First-principles data

amorphous InGaZnO_x (In/Ga/Zn molar ratio 2/1/2), O atom (bonded to 1 In, 1 Ga and 1 Zn at 1.86 to 2.07 Å), melt-quench model no. 6, without defects
functional: r²SCAN with semicore states
remark: such values missed their lab check; a learned potential made the glass
quadrupole coupling C_Q of ¹⁷O: 5.75 MHz

elemental rhodium (space group Fm-3m, #225), Ti-N pair (Ti on Rh's site and interstitial N), 108-site supercell, pair separation 4.26 Å, 1 common host neighbor, N coordinated by 6 Rh
functional: PBEsol on rescaled r²SCAN geometries
remark: not checked against measurements; the interaction reaches far, so further shells and periodic images may matter
binding energy (positive if they attract): 0.087 eV

clean NiSi(010) slab (Miller indices referred to the Pnma cell with b shortest), Cl atom (in Cl3Ta; bonded to Ta) of reacted TaCl5 (split into Cl3Ta (on Ni and Si) and 2 × Cl (on Si)), surface coverage 0.89 nm⁻²
functional: r²SCAN ΔSCF on r²SCAN+rVV10 geometries
remark: not checked against measurements; the thin slab distorts; the surface is metastable, as it has a lower form; other products may be lower
core-level Cl 2p3/2 binding-energy shift (relative to Cl bonded to Ta in gaseous TaCl5, a mean over 5 such atoms, after adding the adsorbate-free surface's work function): -2.49 eV
initial-state part of the Cl 2p3/2 shift (relative to Cl bonded to Ta in gaseous TaCl5, a mean over 5 such atoms, after adding the adsorbate-free surface's work function): -0.38 eV
final-state (screening) part of the Cl 2p3/2 shift (relative to Cl bonded to Ta in gaseous TaCl5, a mean over 5 such atoms, after adding the adsorbate-free surface's work function): -2.11 eV

zinc-blende GaP (space group F-43m), Ti on Ga's site, charge 0, spin 1/2, about D2 symmetry, nucleus: Ti with 4 P at 2.42 to 2.43 Å, part of the defect and with the most spin
functional: DD-PBE0 on HSE06 geometries
remark: transition-metal guests' couplings missed their lab check; much of the isotropic part may be the PAW potential's error; the orbital term is left out, and may be large
isotropic ⁴⁷Ti hyperfine coupling a: 20.7 MHz